We ran r²SCAN with spin–orbit coupling on Cd3PCl3 in P-3m1, no. 164 and found that its spin splitting of the valence band is 0.00 meV, its coefficient α of the SOC-induced valence-band spin splitting is 0.00 eV Å, its magnitude of the conduction-band spin splitting is 0.00 meV and its spin-splitting coefficient αCB is 0.00 eV Å.

When ordered KIn0.5Ga0.5Br2 in P2/m, no. 10 is calculated with r²SCAN with spin–orbit coupling, the spin splitting of the valence band is 0.00 meV, the coefficient α of the SOC-induced valence-band spin splitting is 0.00 eV Å, the magnitude of the conduction-band spin splitting is 0.00 meV and the spin-splitting coefficient αCB is 0.00 eV Å.